Calculated properties

According to r²SCAN+D3(BJ), the point defect P_{Se} (site 4 of 4) in NbMoS2Se2 (space group Pm, No. 6) (on 1 of 8 sublattice sites) has a substitution energy of 1.6 eV. According to r2SCAN, the point defect Cl_{S} in GaPSSe3 (space group P1, No. 1) (on 1 of 6 sublattice sites) has a substitution energy of 0.1 eV. According to HSE06, a (111) thin film of La6CSb2 (around 12 Å in thickness, indices relative to the ordered structure's axes) has a calculated band gap of 0.0 eV. According to HSE12s, HfZr2AlC (space group Cmc2_1, No. 36) (remark: doubtful: it includes the strain energy of another functional's geometry) has an energy of mixing from Zr3AlC and Hf3AlC in the Cmcm structure of -0.691 meV/atom. At the HSEsol level, the (100) SnGe4Si surface (space group I-4m2, No. 119) (H-capped slab of thickness 8.2 Å) shows a calculated smallest direct gap of 1.429 eV. At the r2SCAN level, the (100) HfNiGe2 surface (space group Pmn2_1, No. 31) (slab thickness = 3.9 Å) shows a work function of 5.0 eV. According to r2SCAN, the point defect Cu_{Pd} in Hf2RuPdBi2 (space group Fdd2, No. 43) (on 1 of 4 sublattice sites) has a lattice constant a of 9.062 Å, a lattice constant b of 9.114 Å, a lattice constant c of 12.79 Å, a mean distance from the doped site to its 8 nearest neighbours of 2.783 Å and a change in volume per atom of 0.066 %. According to vdW-DF, the neutral point defect V_{Ba} in BaScAuSe3 (space group P2_1/m, No. 11) (24-atom supercell, elemental reference states) (remark: doubtful: it includes the strain energy of another functional's geometry) has a formation energy of 5.4 eV. At the PBEsol level, ordered Mo0.5W0.5Ga2SbO8 (space group Immm, No. 71) (remark: doubtful: a missing or small moment may come from starting with too little spin, or none) shows a calculated band gap of 0.0 eV. According to PBEsol, the (110) surface of Mn4Fe2PtNi3 (space group P4mm) (6.0 Å film) (remark: doubtful: the cells may be in different spin or electronic states, so their differences needn't come from the stated change) has a density of states within about 0.2 eV of the Fermi level of 1.177 states/eV per atom and a spin polarisation near the Fermi level of 21.53 %. At the r2SCAN level, the (010) ZrTi2WN2 surface (space group Amm2, No. 38) (slab thickness = 3.5 Å) shows a mean distance to the nearest neighbour of 2.076 Å, a distance between the film's outermost nuclei of 2.622 Å and a shortest distance between two atoms of 2.028 Å. According to HSE06, the (110) RuCuAl2 surface (space group Fm-3m, No. 225) (slab thickness = 6.3 Å) has a density of states within about 0.2 eV of the Fermi level of 0.316 states/eV per atom.